compound & space group & system & method & result \\
\hline
Al$_2$CuHf & P4/mmm, no. 123 & neutral copper vacancy (VCu), 32-atom cell, μ$_i$ = μ$_i$(pure element) & DFT-PBEsol & formation energy 1.85 eV \\
PtCaBa(0 0 1) slab & P4/nmm, no. 129 & 16.1 Å thick film & DFT-r2SCAN & surface energy 0.33 J/m² \\